First-principles data

At the HSE06@PBE level, a sheet of Ba2SnGeSe4 (remark: doubtful) shows a conduction band minimum below the vacuum level of 2.46 eV.
According to PET-MAD-S 1.6 (machine-learned potential), InGaS2Te in Imm2 (remark: without LO-TO splitting) has a highest optical phonon frequency at Γ of 363 cm⁻¹.